Computed values

With r2SCAN+rVV10, we obtain for the reaction Si-C + H2O → Si-OH + H-C of one molecule with one Si-C bond in hydrogenated amorphous silicon carbonitride (a-SiCN:H, 21 at.% H, Si46N32C26H28 cell) (minimum over the sampled bonds of this type) (remark: barely checked against measurements; the glass is a bond-switching model; this glass's gap and easiest reactions may be those of defects; probably about 0.2 eV too low, to judge by coupled cluster on molecules) a transition-state energy relative to the gas-phase molecule and pristine glass of 0.12 eV.
Calculations on initially bare wurtzite ZnO(10-10), after replacing 4.5 O per nm² by 2 Br each (1.34 nm² cell) with r2SCAN+rVV10 (remark: a rebuilt layer, which a real surface needn't reach) yield a q_Zn from Bader analysis before modification, averaged over surface Zn that will bond to 1 added Br of 1.27 e, a mean Bader charge of surface Zn bonded to 1 added Br, after modification of 1.24 e, a mean interatomic distance, prior to modification, along the Zn–O back bonds that stay intact, for surface Zn binding 1 added Br of 1.940 Å and a dbb(Zn–O), mean over intact back bonds, after modification, surface Zn bonded to 1 added Br of 1.949 Å.
Calculations on the etch step (*O)Si(OH)3 + H3PO4(g) → *OH + Si(OH)3(OPO(OH)2)(g) (H3PO4 breaking the last Si-O back bond; once the site has reacted with 2 H2O) on amorphous SiO2 with 4.1 OH per nm² (at the Si that starts bonded to O at 1.61, O at 1.61, O at 1.63 and O at 1.65 Å, whose 1.63 Å bond breaks, 1.45 nm² cell) with rev-vdW-DF2//r2SCAN+rVV10 (remark: not checked against measurements; one patch of a glass that a learned potential made; one site of one small amorphous model; the surface is metastable, as it has a lower form) yield an E_ads of the reactant (negative if bound) of -1.52 eV, a ΔE_rxn with reactants and products at infinite separation of 0.37 eV, a ΔE (separated reactants → adsorbed products) of -0.66 eV and an E_des of the gaseous product of 1.03 eV.
Calculations on an O atom (bonded to 2 In and 1 Zn; 3.45 Å from the defect) at an O vacancy holding one H (charge -1; as H on metal; the missing O was bonded to 1 In and 3 Zn; nearest metals In at 1.6 Å, In at 1.8 Å, Zn at 2.0 Å, Zn at 3.6 Å and In at 3.9 Å) in melt-quenched amorphous InGaZnO4 (quench rate 270 K/ps) with HSE06 on r2SCAN geometries (remark: such values missed their lab check; a learned potential made the glass; metals trap two of the electrons, and in HSE06 such forms are almost never as stable as charge +1; includes a lasting rearrangement of the glass) yield a ¹⁷O NMR quadrupolar coupling parameter C_Q of 3.80 MHz.
Calculations on the gas-phase reaction Ti(NEtMe)4 → Ti(NHMe)(NEtMe)3 + C2H4 with ωB97M(2)//PBE0-D3(BJ) (remark: not checked against measurements) yield a HTS − H_reactants at 298 K, single step of 268.5 kJ/mol.
With B3LYP-D4/C-PCM, we obtain for the third intermediate in the aqueous cleavage of the Ge-O bond of Ge(OH)2F-OSiH3 (a cluster model of SiGe's oxide) by F⁻ (3 further explicit waters, etchant at 1 mol/L, associative path; at this point: adduct) a distance between the central Ge and the leaving O of 2.160 Å.
Calculations on cyclo[CH2CH2CH2CHCH]* → cyclo[CH2CH2CHCHCH]* + H* on Ru(0001) with harmonic transition-state theory on optB88-vdW//rev-vdW-DF2 (remark: the same calculation in rev-vdW-DF2 missed its lab check on barriers) yield a log10 of the rate constant of the forward reaction in s⁻¹ at 200 °C of 11.2, a log10 of the rate constant of the forward reaction in s⁻¹ at 300 °C of 11.5, a log10 of the rate constant of the forward reaction in s⁻¹ at 400 °C of 11.7, a log10 of the backward rate constant in site⁻¹ s⁻¹ at 300 °C and unit coverages of 7.5 and a log10 γ at 300 °C, γ = reaction probability per gas-surface collision of 0.0.
With HSE06+D3(BJ)//r2SCAN+rVV10, we obtain for Au_4 cluster on the clean m-HfO2(-111) surface (most stable configuration found, no reaction with the surface) (remark: the same calculation in r2SCAN+rVV10 missed its lab check; the flat form isn't level) an island binding energy per atom with respect to well-separated adatoms (> 0 if bound) of 1.22 eV, a per-atom atomization energy of the supported cluster, to free atoms and the bare surface of 2.40 eV and a fragmentation energy into adsorbed clusters of 2 and 2 atoms of 0.48 eV.
Calculations on an In atom (bonded to 5 O; to 6 O without the defect; 2.92 Å from the defect) at interstitial H (charge -1; as a hydroxyl; nearest metals Ga at 2.4 Å, In at 2.4 Å, In at 2.7 Å, Ga at 2.9 Å and In at 2.9 Å) in In-Ga-Zn oxide (amorphous, 5:1:3 metal atomic ratio) with r²SCAN (remark: such values missed their lab check, which had only other elements; a learned potential made the glass; the structure isn't a minimum in HSE06; metals trap two of the electrons, and in HSE06 such forms are almost never as stable as charge +1; includes a lasting rearrangement of the glass) yield a ¹¹⁵In NQCC (C_Q) of -279 MHz and an electric-field-gradient (EFG) asymmetry η of 0.12.
With r2SCAN+rVV10, we obtain for the reaction Cl* + H* → HCl(g) (recombinative desorption) with one atom from each of two neighbouring top atoms that aren't dimerised (SiH-Cl and SiH-H) on otherwise H-covered Si(001)-2×1, strained by +3.0% in its plane (2.51 nm² cell) (remark: not checked against measurements) a reaction energy ΔEr to the isolated products of 1.01 eV, a reaction energy with products still adsorbed of 0.88 eV and a ΔE_des of the gaseous product of 0.13 eV.
Calculations on PdSb2 (space group Pa-3) (r2SCAN structure) with HSE06 + Boltzmann transport with a constant mean free path (remark: the same calculation in r2SCAN missed its lab check) yield an ordinary low-field Hall coefficient RH at 295 K (negative for electrons) of 8.12 ×10⁻¹⁰ m³/C.
Calculations on a C atom (bonded to H and 2 C, and to Si of the surface; C-C 1.55 to 1.57 Å, C-surface Si 1.84 Å) of intact adsorbed aniline on pristine β-Si3N4(0001) (adsorbed at a surface density of 0.67 × 10¹⁴ per cm²) with r2SCAN on r2SCAN+rVV10 geometries (remark: the surface is metastable, as it has a lower form) yield a Bader charge on C in the ground state of -0.65 e, a Bader charge on C in the core-hole state, including the charge of the hole of -1.29 e and a screening electrons gained by the adsorbate with the core hole (Bader count, which overstates charge transfer) of 0.44.
Calculations on an isolated pair of neutral As and Cs atoms (lowest electronic state found, relative to the separate atoms) with scalar-relativistic MP2 (remark: not checked against measurements) yield an interatomic potential at 0.7 Å of 885.2 eV, an interatomic potential at 0.8 Å of 537.4 eV, an interatomic potential at 0.9 Å of 334.8 eV, an interatomic potential at 1 Å of 217.3 eV, an interatomic potential at 1.1 Å of 145.7 eV and an interatomic potential at 1.2 Å of 99.52 eV.
Calculations on COH* → CO* + H* on Ir(111) with optB88-vdW//rev-vdW-DF2 (remark: not checked against measurements) yield a reaction energy with each species adsorbed separately of -0.80 eV.
With HSE06, we obtain for As on Si's site next to O on C's site in 4H-SiC (space group P63mc) (4H polytype, charge +2, spin 1/2, on the hexagonal site of C and the quasi-cubic site of Si, about Cs symmetry, nucleus: Si with 4 C at 1.87 to 1.89 Å, 2.98 Å from the atom with the most spin) (remark: the isotropic part lacks core polarization) an isotropic hyperfine interaction with the ²⁹Si nucleus of -21.5 MHz and an anisotropic part b of the silicon-29 hyperfine interaction (where A∥ = a + 2b) of -3.22 MHz.
Calculations on gaseous ZnEt(NH2) (name: amido(ethyl)zinc) with CCSD(T)//ωB97X-D3(BJ) (remark: not checked against measurements) yield a vertical ionisation energy (VIE) of 8.92 eV and an adiabatic ionisation potential (AIP) of 8.65 eV.